Crystal & Space group & System & Functional & Relative volume variation [%] \\
\hline
Al8NP7 & P-4m2 & at 6 GPa & DFT (r2SCAN) & -5.300 \\
Hf1 Mg1 N2 & R-3m & at p = 7.5 GPa & DFT (r2SCAN) & -3.411 \\
Fe2 Ti3 Zn1 & P4/mmm & at p = 5 GPa & DFT (r2SCAN) & -2.712 \\
B7 Bi3 P2 Sb2 & R3m & at p = 5 GPa & DFT (r2SCAN) & -4.315 \\
Hg1 K2 Se4 Sn1 & I-42m & at p = 4 GPa & DFT (r2SCAN) & -12.04 \\
As1 Ti1 Zr1 & I4/mmm & at p = 15 GPa & DFT (r2SCAN) & -8.334 \\
ordered In₀.₂Ga₀.₈P₀.₄As₀.₆ & R3m & at p = 2 GPa & hybrid DFT (HSE06) & -2.526 \\
As1 Au2 In1 S4 & P1 & at p = 6 GPa & DFT (PBEsol) & -19.50 \\
Hf2TiSe3Te3 & P3m1 & at 1 GPa & r2SCAN+D3(BJ) & -3.146 \\
Al2 Se2 Te1 & I4₁md & at p = 2 GPa & DFT (r2SCAN) & -6.399 \\
tantalum digermanide (TaGe₂) & P6₂22 & at p = 20 GPa & DFT (r2SCAN) & -9.416 \\
wurtzite beryllium telluride & - & at p = 4 GPa & DFT (r2SCAN) & -5.817 \\